| Compound | Space group | Functional | Result |
|---|---|---|---|
| Ho-Cu-Pb compound HoCuPb | P6₃/mmc, #194 | r2SCAN | Drude plasma energy ħΩ_p 3.17 eV; RMS Fermi velocity 5.41 ×10⁵ m/s; electrical resistivity times electron MFP 28.6 ×10⁻¹⁶ Ω m²; lowest free-carrier plasma energy 2.28 eV; ω_p,max 3.54 eV; product of resistivity and electron mean free path along the most favourable axis 24.8 ×10⁻¹⁶ Ω m² |
| MgCu2-type ThRu₂ | - | r2SCAN | Drude plasma energy ħΩ_p 2.55 eV; RMS Fermi velocity 2.02 ×10⁵ m/s; electrical resistivity times electron MFP 17.8 ×10⁻¹⁶ Ω m²; charge-current spin polarization P_j -1 % |
| Ca-La-Mg-Ir compound CaLa₂MgIr | P4/mmm, #123 | r2SCAN | Drude plasma energy ħΩ_p 3.17 eV; RMS Fermi velocity 4.80 ×10⁵ m/s; electrical resistivity times electron MFP 25.3 ×10⁻¹⁶ Ω m²; lowest free-carrier plasma energy 2.70 eV; ω_p,max 3.38 eV; product of resistivity and electron mean free path along the most favourable axis 22.6 ×10⁻¹⁶ Ω m² |
| KTe2I8 | C2/m | r2SCAN+rVV10 | Drude plasma energy ħΩ_p 2.86 eV; RMS Fermi velocity 12.2 ×10⁵ m/s; electrical resistivity times electron MFP 73.3 ×10⁻¹⁶ Ω m²; lowest free-carrier plasma energy 0.16 eV; ω_p,max 4.96 eV; product of resistivity and electron mean free path along the most favourable axis 24.5 ×10⁻¹⁶ Ω m² |
| Nb-Ni-Rh compound Nb₂Ni₂Rh | P4/mbm, #127 | r2SCAN | Drude plasma energy ħΩ_p 3.40 eV; RMS Fermi velocity 3.98 ×10⁵ m/s; electrical resistivity times electron MFP 17.4 ×10⁻¹⁶ Ω m²; lowest free-carrier plasma energy 2.90 eV; ω_p,max 4.22 eV; product of resistivity and electron mean free path along the most favourable axis 11.0 ×10⁻¹⁶ Ω m² |
| Ca2Au6Si3 | P-62m | r2SCAN | Drude plasma energy ħΩ_p 4.30 eV; RMS Fermi velocity 5.91 ×10⁵ m/s; electrical resistivity times electron MFP 17.4 ×10⁻¹⁶ Ω m²; lowest free-carrier plasma energy 3.49 eV; ω_p,max 5.58 eV; product of resistivity and electron mean free path along the most favourable axis 10.8 ×10⁻¹⁶ Ω m² |
| Sr-Ag-Au compound Sr₄Ag₃Au₅ | Pm, #6 | r2SCAN | Drude plasma energy ħΩ_p 4.11 eV; RMS Fermi velocity 7.34 ×10⁵ m/s; electrical resistivity times electron MFP 22.1 ×10⁻¹⁶ Ω m²; lowest free-carrier plasma energy 3.65 eV; ω_p,max 4.70 eV; product of resistivity and electron mean free path along the most favourable axis 17.4 ×10⁻¹⁶ Ω m² |
| Heusler Ru₂NbAl | - | r2SCAN | Drude plasma energy ħΩ_p 0.90 eV; RMS Fermi velocity 3.58 ×10⁵ m/s; electrical resistivity times electron MFP 223 ×10⁻¹⁶ Ω m² |
| Zr-Ir-Cu compound Zr₆Ir₅Cu | Immm, #71 | r2SCAN | Drude plasma energy ħΩ_p 4.79 eV; RMS Fermi velocity 4.31 ×10⁵ m/s; electrical resistivity times electron MFP 10.2 ×10⁻¹⁶ Ω m²; lowest free-carrier plasma energy 4.24 eV; ω_p,max 5.70 eV; product of resistivity and electron mean free path along the most favourable axis 7.25 ×10⁻¹⁶ Ω m² |
| Nb1 Ni2 Se2 Te1 | P2₁/m, #11 | r2SCAN+rVV10 | Drude plasma energy ħΩ_p 1.86 eV; RMS Fermi velocity 2.46 ×10⁵ m/s; electrical resistivity times electron MFP 38.3 ×10⁻¹⁶ Ω m²; lowest free-carrier plasma energy 1.18 eV; ω_p,max 2.54 eV; product of resistivity and electron mean free path along the most favourable axis 21.2 ×10⁻¹⁶ Ω m² |
| B1 Ge6 V10 | P3̄1m, #162 | r2SCAN | Drude plasma energy ħΩ_p 2.44 eV; RMS Fermi velocity 2.18 ×10⁵ m/s; electrical resistivity times electron MFP 19.3 ×10⁻¹⁶ Ω m²; lowest free-carrier plasma energy 2.34 eV; ω_p,max 2.48 eV; product of resistivity and electron mean free path along the most favourable axis 18.3 ×10⁻¹⁶ Ω m² |
| Au₂InSb (gold indium antimonide) | P6̄m2, #187 | r2SCAN | Drude plasma energy ħΩ_p 6.35 eV; RMS Fermi velocity 10.5 ×10⁵ m/s; electrical resistivity times electron MFP 13.3 ×10⁻¹⁶ Ω m²; lowest free-carrier plasma energy 5.73 eV; ω_p,max 6.64 eV; product of resistivity and electron mean free path along the most favourable axis 12.3 ×10⁻¹⁶ Ω m² |
| RuSe | P4/nmm | r2SCAN+rVV10 | Drude plasma energy ħΩ_p 3.46 eV; RMS Fermi velocity 4.89 ×10⁵ m/s; electrical resistivity times electron MFP 21.2 ×10⁻¹⁶ Ω m²; lowest free-carrier plasma energy 1.38 eV; ω_p,max 4.12 eV; product of resistivity and electron mean free path along the most favourable axis 14.9 ×10⁻¹⁶ Ω m² |
| V-W-Rh compound V₆WRh | Cmmm, #65 | r2SCAN | Drude plasma energy ħΩ_p 5.13 eV; RMS Fermi velocity 4.20 ×10⁵ m/s; electrical resistivity times electron MFP 8.63 ×10⁻¹⁶ Ω m²; lowest free-carrier plasma energy 4.94 eV; ω_p,max 5.46 eV; product of resistivity and electron mean free path along the most favourable axis 8.19 ×10⁻¹⁶ Ω m² |
| TiTaN (titanium tantalum nitride) | P3m1, #156 | r2SCAN | Drude plasma energy ħΩ_p 3.37 eV; RMS Fermi velocity 4.70 ×10⁵ m/s; electrical resistivity times electron MFP 21.8 ×10⁻¹⁶ Ω m²; lowest free-carrier plasma energy 3.13 eV; ω_p,max 3.79 eV; product of resistivity and electron mean free path along the most favourable axis 18.4 ×10⁻¹⁶ Ω m² |
| Mn₅Si₃ (manganese silicide) | I4mm, #107 | r2SCAN | Drude plasma energy ħΩ_p 1.77 eV; RMS Fermi velocity 1.54 ×10⁵ m/s; electrical resistivity times electron MFP 26.6 ×10⁻¹⁶ Ω m²; lowest free-carrier plasma energy 1.48 eV; ω_p,max 1.90 eV; product of resistivity and electron mean free path along the most favourable axis 22.7 ×10⁻¹⁶ Ω m² |
| Ba₂Ni₄CuSi₄ (barium nickel copper silicide) | C2/m, #12 | r2SCAN | Drude plasma energy ħΩ_p 3.42 eV; RMS Fermi velocity 3.62 ×10⁵ m/s; electrical resistivity times electron MFP 17.3 ×10⁻¹⁶ Ω m²; lowest free-carrier plasma energy 2.07 eV; ω_p,max 4.61 eV; product of resistivity and electron mean free path along the most favourable axis 10.2 ×10⁻¹⁶ Ω m² |
| Nb2V2CoNi | Amm2 | r2SCAN | Drude plasma energy ħΩ_p 1.48 eV; RMS Fermi velocity 1.10 ×10⁵ m/s; electrical resistivity times electron MFP 27.5 ×10⁻¹⁶ Ω m²; lowest free-carrier plasma energy 1.08 eV; ω_p,max 1.82 eV; product of resistivity and electron mean free path along the most favourable axis 19.3 ×10⁻¹⁶ Ω m² |
| As2 Bi1 Se3 Y6 | C2/m, #12 | r2SCAN+rVV10 | Drude plasma energy ħΩ_p 3.59 eV; RMS Fermi velocity 6.10 ×10⁵ m/s; electrical resistivity times electron MFP 24.5 ×10⁻¹⁶ Ω m²; lowest free-carrier plasma energy 2.93 eV; ω_p,max 4.08 eV; product of resistivity and electron mean free path along the most favourable axis 19.4 ×10⁻¹⁶ Ω m² |
| Zr₃RuO (zirconium ruthenium oxide) | Cmcm, #63 | r2SCAN | Drude plasma energy ħΩ_p 2.97 eV; RMS Fermi velocity 3.44 ×10⁵ m/s; electrical resistivity times electron MFP 20.4 ×10⁻¹⁶ Ω m²; lowest free-carrier plasma energy 2.74 eV; ω_p,max 3.29 eV; product of resistivity and electron mean free path along the most favourable axis 18.0 ×10⁻¹⁶ Ω m² |
| V₂Mo₄Al₃C₃ (vanadium molybdenum aluminum carbide) | C2/c, #15 | r2SCAN | Drude plasma energy ħΩ_p 3.88 eV; RMS Fermi velocity 3.21 ×10⁵ m/s; electrical resistivity times electron MFP 12.5 ×10⁻¹⁶ Ω m²; lowest free-carrier plasma energy 2.19 eV; ω_p,max 4.51 eV; product of resistivity and electron mean free path along the most favourable axis 9.74 ×10⁻¹⁶ Ω m² |
| Y-Ni-Ag compound Y₄NiAg | F4̄3m, #216 | r2SCAN | Drude plasma energy ħΩ_p 1.00 eV; RMS Fermi velocity 1.05 ×10⁵ m/s; electrical resistivity times electron MFP 57.4 ×10⁻¹⁶ Ω m² |
| Ti-Cr-Mn compound TiCrMn₂ | P4/mmm, #123 | r2SCAN | Drude plasma energy ħΩ_p 5.39 eV; RMS Fermi velocity 4.96 ×10⁵ m/s; electrical resistivity times electron MFP 9.02 ×10⁻¹⁶ Ω m²; lowest free-carrier plasma energy 4.86 eV; ω_p,max 5.63 eV; product of resistivity and electron mean free path along the most favourable axis 7.87 ×10⁻¹⁶ Ω m² |
| HfRhP (hafnium rhodium phosphide) | Pnma, #62 | r2SCAN | Drude plasma energy ħΩ_p 0.93 eV; RMS Fermi velocity 2.95 ×10⁵ m/s; electrical resistivity times electron MFP 188 ×10⁻¹⁶ Ω m²; lowest free-carrier plasma energy 0.89 eV; ω_p,max 0.98 eV; product of resistivity and electron mean free path along the most favourable axis 174 ×10⁻¹⁶ Ω m² |